* amorphous Si3N4 with 4.3 NH2 and 4.3 NH per nm², carrying the product of Mo(C6H6)2 → Mo(C6H6)* + C6H6, reaction Mo(C6H6)* + H2 → MoH(C6H6)* + H* (with that H on an atom that held the fragment, with further changes of bonds), 1.16 nm² cell, gas at 10 Pa: transition-state theory on rev-vdW-DF2//r2SCAN+rVV10 (remark: not checked against measurements; a lower path may exist; its edge-sharing tetrahedra may be unusually reactive; one patch of a glass that a learned potential made; other bonds change too; the precursor's own reaction is doubtful; the slab has a lower form) log10 k$_r$ (reverse reaction, k$_r$ in s⁻¹) at 250 °C 2.4
* amorphous HfO2 with 6.7 OH per nm², reaction [C4H4N]* + HfCl4 → Cl* + [C4H4N]HfCl3 at a full inhibitor layer of pyrrole (bound by pyrrole + OH* → C4H4N* + H2O; 3.3 per nm²), less one molecule per cell,, 1.19 nm² cell, gas at 10 Pa: transition-state theory on HSE06-D3(BJ)//r2SCAN+rVV10 (remark: not checked against measurements; from a constrained structure, not a true saddle; in the adsorbed product the ligand only bridges to the surface; one patch of a glass that a learned potential made; the products lie above the transition state; with estimated vibrations) log10 k$_r$ (reverse reaction, k$_r$ in s⁻¹) at 250 °C 11.4
* a-SiO$_2$ with an OH site density of 4.1 sites/nm², reaction O-H* + SiMe3(NEt2) → O-SiMe3* + HNEt2 (SiMe3(NEt2) = (diethylamino)trimethylsilane), 1.45 nm² cell, gas at 10 Pa: transition-state theory on r2SCAN+rVV10 (remark: this method missed its lab check on sticking probabilities; one patch of a glass that a learned potential made; the reference surface relaxed to a lower form; the slab has a lower form) log10 k$_r$ (reverse reaction, k$_r$ in s⁻¹) at 250 °C 1.3, log10 of the reactive sticking probability at 250 °C -2.5
* a-Al$_2$O$_3$ with an OH site density of 7.2 sites/nm², reaction O-H* + AlMe3 → O-AlMe2* + CH4 (AlMe3 = trimethylaluminium), 1.11 nm² cell, gas at 10 Pa: transition-state theory on ωB97M-V//r2SCAN+rVV10 (remark: r2SCAN+rVV10 missed its lab check on sticking probabilities; a lower path may exist; one patch of a glass that a learned potential made; the slab has a lower form) log10 k$_r$ (reverse reaction, k$_r$ in s⁻¹) at 250 °C -9.0, log10 of the reactive sticking probability at 250 °C 0.0
* Cu (111), bare, reaction Ru(tmm)(CO)3 → Ru(tmm)(CO)2* + CO* (Ru(tmm)(CO)3 = tricarbonyl(trimethylenemethane)ruthenium) at a full inhibitor layer of hexafluoroacetylacetone (enol) (bound by Hhfac → C5HO2F6* + ½ H2; 2.7 per nm²), 1.48 nm² cell, gas at 10 Pa: transition-state theory on r2SCAN+rVV10 (remark: not checked against measurements; a higher saddle may lie on the way; a product has no bond to the surface, and might desorb; from a constrained structure, not a true saddle; the inhibitors move aside, over an unknown barrier; with estimated vibrations) log10 k$_r$ (reverse reaction, k$_r$ in s⁻¹) at 250 °C 6.2
* W (110), bare, reaction Mo(cht)(CO)3 → Mo(cht)(CO)2* + CO* (Mo(cht)(CO)3 = tricarbonyl(cycloheptatriene)molybdenum) at a full inhibitor layer of 3-hexyne (bound by hexyne → C6H9* + ½ H2; 3.4 per nm²), less one molecule per cell,, 1.48 nm² cell, gas at 10 Pa: transition-state theory on optB88-vdW//r2SCAN+rVV10 (remark: not checked against measurements; a spectator ligand has slipped on or left its metal; from a constrained structure, not a true saddle; the rate leaves out the wait in a deeper state, so may be far too fast; the top may be a constrained point on the way into the layer; with estimated vibrations) log10 k$_r$ (reverse reaction, k$_r$ in s⁻¹) at 250 °C -6.6
* bare Ru(0001), reaction MoOF4 → MoOF3* + F*, 1.01 nm² cell, gas at 10 Pa: transition-state theory on r2SCAN+rVV10 (remark: this method missed its lab check on sticking probabilities; a higher saddle may lie on the way) log10 k$_r$ (reverse reaction, k$_r$ in s⁻¹) at 250 °C 8.8
* Mo (110), bare, reaction InCp → C5H4In* + H* (by C-H scission; InCp = (cyclopentadienyl)indium), 1.12 nm² cell, gas at 10 Pa: transition-state theory on optB88-vdW//r2SCAN+rVV10 (remark: r2SCAN+rVV10 missed its lab check on sticking probabilities; a higher saddle may lie on the way; with estimated vibrations) log10 k$_r$ (reverse reaction, k$_r$ in s⁻¹) at 250 °C 4.8, log10 of the reactive sticking probability at 250 °C 0.0
* Co (0001), bare, reaction Ru(EtCp)(NC4H4) → C11H12NRu* + H* (by C-H scission; Ru(EtCp)(NC4H4) = (ethylcyclopentadienyl)(pyrrolyl)ruthenium), 0.84 nm² cell, gas at 10 Pa: transition-state theory on optB88-vdW//r2SCAN+rVV10 (remark: r2SCAN+rVV10 missed its lab check on sticking probabilities; a higher saddle may lie on the way; crowded by its periodic images; with estimated vibrations) log10 k$_r$ (reverse reaction, k$_r$ in s⁻¹) at 250 °C 8.1, log10 of the reactive sticking probability at 250 °C 0.0
* OH-covered Cu$_2$O(100) (5.6 bridging OH per nm²), a model for native Cu oxide, reaction [C6H6N]* + HfCl4 → Cl* + [C6H6N]HfCl3 at a full inhibitor layer of aniline (bound by aniline + OH* → C6H6N* + H2O; 4.2 per nm²), 1.43 nm² cell, gas at 10 Pa: transition-state theory on r2SCAN+rVV10 (remark: not checked against measurements; from a constrained structure, not a true saddle; in the adsorbed product the ligand only bridges to the surface; with estimated vibrations) log10 k$_r$ (reverse reaction, k$_r$ in s⁻¹) at 250 °C 8.2
* clean (001) surface of C54-type TiSi$_2$, reaction HfCl4 → HfCl3* + Cl* at a full inhibitor layer of ethanol (bound by EtOH → C2H5O* + H*; 5.1 per nm²), less one molecule per cell,, 1.57 nm² cell, gas at 10 Pa: transition-state theory on rev-vdW-DF2//r2SCAN+rVV10 (remark: not checked against measurements; from a constrained structure, not a true saddle; the inhibitors move aside, over an unknown barrier; the slab has a lower form; with estimated vibrations) log10 k$_r$ (reverse reaction, k$_r$ in s⁻¹) at 250 °C 11.8, log10 of the one-way (forward) rate per site in s⁻¹ at 250 °C, with no reverse reaction 4.1
* bare TiN(100), reaction RuO4 → RuO3* + O* at a full inhibitor layer of isopropanol (bound by iPrOH → C3H7O* + ½ H2; 5.0 per nm²), less one molecule per cell,, 1.78 nm² cell, gas at 10 Pa: transition-state theory on r2SCAN+rVV10 (remark: not checked against measurements; from a constrained structure, not a true saddle; other bonds change too; with estimated vibrations) log10 k$_r$ (reverse reaction, k$_r$ in s⁻¹) at 250 °C 11.4